Simulation summary

With HSE06, we obtain for Pb2HgBr6 in R-3 a calculated least direct gap of 3.27 eV.
With r2SCAN+rVV10, we obtain for BaBeCl4 in I-4, tetragonal a density of 3.44 g/cm³ and a cohesive energy of 4.26 eV/atom.
Calculations on BaNi2P4 in I4/mmm (wavelength: 633, thickness: 10) with PBEsol yield a least plasma energy over polarisations of 3.46 eV, a reflectance at 633 nm of 45 %, a plasmonic quality −ε1/ε2 at 633 nm of 0.00, a lightness L* of 71, a redness a* of 2 and a yellowness b* of 4.
With scattering in proportion to the density of states in r2SCAN with spin-orbit coupling, we obtain for TbAs (terbium monoarsenide) in Fm-3m, cubic a Seebeck coefficient without doping at 300 K, with scattering in proportion to the density of states of -6 μV/K, a Seebeck coefficient with 10²⁰ electrons per cm³ at 300 K, with scattering in proportion to the density of states of -7 μV/K and a Seebeck coefficient with 10²⁰ holes per cm³ at 300 K, with scattering in proportion to the density of states of -5 μV/K.
With r²SCAN, we obtain for Na4Ti3OsO12 in Pc, monoclinic (treated as non-magnetic) a calculated band gap of 0.9 eV.
Calculations on GaTeBr in P3m1, trigonal with r2SCAN+rVV10 yield an energy of formation of -0.6 eV per atom.
Calculations on Ca2ScVO6 in R3, rhombohedral with r²SCAN yield an electronic permittivity of 5.39, a lowest optical vibration at Γ of 124 cm⁻¹, a highest vibration at Γ, with the longitudinal shift of 809 cm⁻¹ and a mean frequency of the polar vibrations of 192 cm⁻¹.
With r2SCAN+rVV10 with independent particles and HSE06's gap, where absorption reaches 1 per μm, we obtain for Mg6Al6As8S15 in P2/m, monoclinic (gap: HSE06, wavelength: 589, thickness: 500) a photon energy at which absorption reaches 1 per μm of 1.50 eV.
Calculations on ordered CaMn2As1.5P0.5 in C2/m, monoclinic with r2SCAN+rVV10 yield an energy of formation of -0.9 eV per atom.
Calculations on RbLiTeS3O12 in P6_3, hexagonal with r²SCAN yield an energy of formation of -1.5 eV per atom.
With PBE, we obtain for filled skutterudite BaPt4Ge12 a density of 8.73 g/cm³, an energy above competing phases of -1 meV/atom, a cohesive energy of 4.42 eV/atom and a states at Fermi level of 0.51 per eV per atom.
With r²SCAN, we obtain for CsLuO2 in R32, rhombohedral an electronic permittivity of 3.16, a lowest optical vibration at Γ of -37 cm⁻¹ and a highest vibration at Γ, with the longitudinal shift of 746 cm⁻¹.